- tetragonal Cs2Mg3W4O16 (space group I-42d): DFT-r2SCAN magnetization M 0.00 μ_B/atom
- hexagonal beryllium sulphide (BeS) (space group P63mc): rev-vdW-DF2 magnetization M 0.00 μ_B/atom
- orthorhombic NaPtGa (space group Pnma): DFT-r2SCAN magnetization M 0.00 μ_B/atom
- AgAuO2 (space group P21/c): DFT-HSE06 magnetization M 0.00 μ_B/atom
- cubic Li2ZnSb (space group Fm-3m): r2SCAN+rVV10 magnetization M 0.00 μ_B/atom
- KBrCl (space group I4/mmm): r2SCAN+rVV10 magnetization M 0.00 μ_B/atom
- trigonal zirconium monochloride (ZrCl) (space group P-3m1): vdW-DF3-opt2 magnetization M 0.00 μ_B/atom
- hexagonal Zr5Sb3As (space group P63/mcm): DFT-r2SCAN magnetization M 0.00 μ_B/atom
- hexagonal Ti3B4Sb (space group P-6m2): DFT-r2SCAN magnetization M 0.00 μ_B/atom
- tetragonal Sr2BiH (space group P4/nmm): DFT-r2SCAN magnetization M 0.00 μ_B/atom
- rhombohedral Mg3SbAs (space group R-3): DFT-r2SCAN magnetization M 0.00 μ_B/atom
- orthorhombic AcInSb2 (space group Cmcm): DFT-r2SCAN magnetization M 0.00 μ_B/atom
- Lu3In3SiF22 (space group Fm-3m): DFT-r2SCAN magnetization M 0.00 μ_B/atom
- tetragonal LiTbCr2O8 (space group P-4n2): DFT-r2SCAN (remark: 4f moments left out) magnetization M 0.00 μ_B/atom
- LaTh (space group Fd-3m): r2SCAN+rVV10 magnetization M 0.00 μ_B/atom
- trigonal LiBaLuF6 (space group P312): DFT-r2SCAN magnetization M 0.00 μ_B/atom
- orthorhombic Rb2PtP2 (space group Cmcm): DFT-r2SCAN magnetization M 0.00 μ_B/atom
- rhombohedral In3AsSe2S (space group R3m): r2SCAN+rVV10 magnetization M 0.00 μ_B/atom
- monoclinic RbMoO3Cl (space group Cm): DFT-r2SCAN magnetization M 0.00 μ_B/atom
- cubic ordered Cs0.5Rb0.5Au (space group Fm-3m): DFT-r2SCAN magnetization M 0.00 μ_B/atom
- monoclinic TlSbF4 (space group P21/m): DFT-HSE06 magnetization M 0.00 μ_B/atom
- GeI3F (space group R3m): r2SCAN+rVV10 magnetization M 0.00 μ_B/atom
- NaVO3 (space group Pm): DFT-r2SCAN magnetization M 0.00 μ_B/atom
- orthorhombic Y2Cu2Cd (space group Cmmm): DFT-r2SCAN magnetization M 0.00 μ_B/atom